Simulation summary

[r²SCAN+rVV10] pristine hexagonal La2O3(0001), ligand transfer O* + SF4 → O-SF3* + F*, which hands F to a top La atom (originally bonded to 6 O), surface unit cell of 1.20 nm²: d(F–La) of the new bond in the product = 2.48 Å, d(S–O) of the new bond in the product = 1.59 Å